1. polar orthorhombic HfO₂ with Te substituting for 3.12% of the cations, zero external stress, single Hf₃₁TeO₆₄ SQS cell, concerted ferroelectric switching by O migration across the cation layers via Pbcm: HSE06 on r²SCAN+rVV10 geometries (remark: not checked against measurements) ferroelectric switching energy barrier 202.1 meV per formula unit
2. CH₃CH₂C adsorbed on the (100) facet of RuAl with Al as the terminating layer: rev-vdW-DF2 (remark: this method missed its lab check) energy of formation from CH₄(g) and H₂(g) 3.22 eV